DFT results

## tetragonal intermetallic FeCoAl2 [P4/mmm]
r²SCAN results
maximum local moment m_max: 2.09 Bohr magnetons
magnetic polarization J: 0.00 T
absolute DOS spin polarization at EF: 0.00 %
E(lowest non-FM order) − E(FM): -14.8 meV per magnetic atom

## (100) tetragonal intermetallic MgNi3Pd4 surface [P4/mmm]
GGA-PBEsol results
surface energy σ: 1.92 J/m^2

## tetragonal SrVN2 (strontium vanadium nitride) [P4/nmm]
r²SCAN results
net magnetization: 0.00 μB per atom

## orthorhombic intermetallic MnCu2 [Cmme]
r²SCAN results
bulk elastic modulus: 125 GPa

## tetragonal Ag5AlS4 (silver aluminum sulfide) [I-4]
r²SCAN+rVV10 results
formation energy: -0.43 eV atom⁻¹

## monoclinic VAlSiBO6 [C2]
r²SCAN+U results
computed minimum direct energy gap: 3.66 eV

## monoclinic Sr2FeRuO6 (strontium iron ruthenium oxide) [C2/m]
r²SCAN results
mass density: 5.91 g cm⁻³
E_hull (compound itself excluded from the hull): -39 meV atom⁻¹

## cubic intermetallic Ni2VAl [Fm-3m]
r²SCAN results
formation energy: -0.40 eV atom⁻¹

## trigonal Bi2AsSe3 [P-3m1]
r²SCAN+D4 results
G: 20 GPa
Young's modulus E: 51 GPa

## orthorhombic LaPdGe (lanthanum palladium germanide) [Pnma]
r²SCAN results
formation energy: -0.97 eV atom⁻¹

## monoclinic SrZnTe2 (strontium zinc telluride) [Cc], without spin polarization
r²SCAN results
formation energy: -1.25 eV atom⁻¹

## monoclinic intermetallic CsRbPbSn [C2/c]
r²SCAN+rVV10 results
formation energy: -0.38 eV atom⁻¹

## monoclinic MgGeBi2 [P2/m]
r²SCAN+rVV10 results
average volume per atom: 28.2 Å³/atom

## W2MoO7 [P21]
r²SCAN+U+rVV10 results
formation energy: -2.12 eV atom⁻¹

## monoclinic Ru2O5 (ruthenium oxide) [C2/c]
HSE results
computed minimum direct energy gap: 1.18 eV

## triclinic TiSi3 (titanium silicide) [P-1]
r²SCAN results
formation energy: -0.34 eV atom⁻¹

## fergusonite lutetium niobate [C2/c]
r²SCAN results
G: 65 GPa
Young's modulus E: 172 GPa

## SrCo2GeO6 [Ama2]
r²SCAN+U results
computed minimum direct energy gap: 3.41 eV

## YAu3S3 [Fddd]
r²SCAN+rVV10 results
mass density: 8.24 g cm⁻³
E_hull (compound itself excluded from the hull): 105 meV atom⁻¹
E_coh: 4.37 eV atom⁻¹

## orthorhombic Nb3CrMn2Si3 (niobium chromium manganese silicide) [Amm2]
r²SCAN results
maximum local moment m_max: 2.97 Bohr magnetons
magnetic polarization J: 0.00 T
absolute DOS spin polarization at EF: 0.00 %
E(lowest non-FM order) − E(FM): -32 meV per magnetic atom

## tetragonal AgZn3O4 (silver zinc oxide) [P42/mmc], bands: r2scan
r²SCAN results
frontier d-band width W: 1.00 eV
dominant hopping parameter t for the frontier d bands: 0.167 eV
frontier d-level spread: 0.00 eV

## cubic Cu3MnCr4O12 (copper manganese chromium oxide) [Im-3]
r²SCAN results
formation energy: -1.69 eV atom⁻¹

## tetragonal molybdenum pentoxide [P4/n]
r²SCAN+U results
G: 32 GPa
Young's modulus E: 73 GPa

## tetragonal BaWF8 (barium tungsten fluoride) [P-42m]
r²SCAN results
average volume per atom: 13.9 Å³/atom